Compound	Symmetry	Functional	Bulk modulus [GPa]
cubic Mg6TiO8	Fm-3m	rigid-ion Morse (force field)	141
triclinic AgAu3In	P-1	PET-OMat-S (machine-learned potential)	87
tetragonal KLaBr4	P4/mmm	r2SCAN meta-GGA	26
YUBi2	P4/mmm	PET-OMat-S (machine-learned potential)	55
rhombohedral Na2ZrSO6	R-3	DFT (PBEsol)	166
TiAg2Al	Fm-3m	DFT (PBEsol)	130
tetragonal CrFe5Al2	I4/mmm	DFT (PBEsol)	222
monoclinic PoSe2	C2/m	r2SCAN+D3(BJ)	28